First-principles data

PET-OMAD-S (machine-learned potential) gives NiCu3Ag2 (space group P-3m1) (+1% uniaxial strain along [0001]) a strain energy E_s of 0.706 meV atom⁻¹ and a uniaxial stress (tension positive) of 1.746 GPa.
DFT-PBEsol gives Rb2NaInF6 (space group I4/m) (+2.4% biaxial strain in the (110) plane) a strain energy E_s of 4.319 meV atom⁻¹ and a mean in-plane stress (negative in compression) of 1.657 GPa.
DFT-r2SCAN gives brookite TiO2 (+4.5% shear strain between [100] and [001]) a strain energy E_s of 7.371 meV atom⁻¹ and a shear stress of 4.903 GPa.
PET-OMAD-S (machine-learned potential) predicts that 2H delafossite AgAlO2 (-1% biaxial strain in the (0001) plane) has a strain energy E_s of 2.525 meV atom⁻¹ and a mean in-plane stress (negative in compression) of -3.769 GPa.
DFT-HSE06 gives NaCl-type InTe (-1.2% biaxial strain in the (111) plane) a strain energy E_s of 1.766 meV atom⁻¹ and a mean in-plane stress (negative in compression) of -0.642 GPa.
Tersoff (force field) gives Ge3Si11 (space group R3m) (+1.6% uniaxial strain along [1-100]) a strain energy E_s of 2.315 meV atom⁻¹ and a uniaxial stress (tension positive) of 2.265 GPa.
Stillinger-Weber (force field) gives HgZn3Se2Te2 (space group P3m1) (-1.5% uniaxial strain along [11-20]) a strain energy E_s of 1.377 meV atom⁻¹ and a uniaxial stress (tension positive) of -1.135 GPa.
DFT-PBEsol predicts that AcSCl (space group F-43m) (+1% biaxial strain in the (111) plane) has a strain energy E_s of 1.231 meV atom⁻¹ and a mean in-plane stress (negative in compression) of 0.739 GPa.
rigid-ion Morse (force field) predicts that ordered Mg0.75Zn0.25O (space group P-6m2) (+3% uniaxial strain along [11-20], other dimensions held) has a strain energy E_s of 5.301 meV atom⁻¹ and a uniaxial stress (tension positive) of 4.939 GPa.
DFT-PBEsol predicts that TiSiO4 (space group I-4) (+2% biaxial strain in the (001) plane) has a strain energy E_s of 4.147 meV atom⁻¹ and a mean in-plane stress (negative in compression) of 1.698 GPa.
MACE-MPA-0 (machine-learned potential) gives TiCr5 (space group C2/m) (-2.4% biaxial strain in the (010) plane) a strain energy E_s of 12.66 meV atom⁻¹ and a mean in-plane stress (negative in compression) of -6.946 GPa.
r2SCAN+D3(BJ)-ATM gives orthorhombic LaScO3 (space group Pnma) (+2.4% uniaxial strain along [010]) a strain energy E_s of 4.721 meV atom⁻¹ and a uniaxial stress (tension positive) of 4.637 GPa.